PbCaZrTiO₆ (I4̄, #82) was studied in DFT (PBEsol) (remark: doubtful: it includes the strain energy of another functional's geometry), where its ΔE_mix vs. I4̄2m PbCaTi₂O₆ and I4̄2m PbCaZr₂O₆ equals 4.445 meV atom⁻¹.